Calculated properties

MoOCl₄ adsorbed on Mo(110) with an O precoverage of 10.7 nm⁻², 1.12 nm² cell | rev-vdW-DF2 (remark: the layer rearranges into a higher form than its reference, and a lower one may exist; a pose with a barely broken bond is lower; an adsorbed state may be short-lived; it may split as it lands; the layer has a lower arrangement that the search missed) | shortest bond from adsorbate Mo to surface Mo: 2.56 Å | shortest bond from adsorbate Cl to surface Mo: 2.59 Å | shortest bond from adsorbate O to surface Mo: 1.99 Å | longest Mo-Cl bond length within the adsorbate: 2.53 Å | Mo-O bond length within the adsorbate: 2.11 Å
Mo(HN(CH3)2)(N(CH3)2)(NH2) adsorbed on Mo/N-terminated β-Mo2N(001) | rev-vdW-DF2 | shortest bond from adsorbate Mo to surface Mo: 2.27 Å | shortest bond from adsorbate N to surface Mo: 2.16 Å | longest Mo-N bond length within the adsorbate: 2.30 Å | longest C-N bond length within the adsorbate: 1.48 Å